Simulation summary

HSE06+D3 predicts that tetragonal CHN (at 2 GPa) has a me* of 0.89 mₑ.